Computed values

At the r2SCAN+rVV10 level, the reaction Si-C + HBr → Si-Br + H-C of one molecule with one Si-C bond in amorphous SiC:H with a hydrogen content of 42 at.% (simulation cell Si40C44H60) (at one 1.89 Å bond picked for a low product, with the attacked Si bonded to 4 C, and the leaving C to 1 H and 3 Si at angles of 84°, 113° and 116° to the bond, with the molecule beside it, before it reacts) (remark: the glass is a bond-switching model) shows a Bader charge on Si at the site of attack of 2.78 e, a net Bader charge on the departing C of -2.01 e, a Bader charge of the molecule-derived Br of -0.12 e and a QTAIM charge of the transferred H atom of 0.11 e.